DFT results

With rev-vdW-DF2, we obtain for TiPt₂Se₃S₃ in R3 ((1+1) SL) a volume of 21 Å³/atom. With r²SCAN+SOC, we obtain for the Ba-Pt-Cu-Au compound Ba₄Pt₂CuAu in R3m ((1+1) SL) a density of states within about 0.4 eV of the Fermi level of 0.687 states/eV per atom. With SevenNet-l3i5 (machine-learned potential), we obtain for ZrNi₂SiGe in I4mm ((3+3) SL) an energy of formation of -0.7 eV/atom. Calculations on the V-Pt compound VPt₄ in I4/m with MS-B86bl (remark: doubtful: it includes the strain energy of another functional's geometry) yield an energy of formation of -0.4 eV/atom.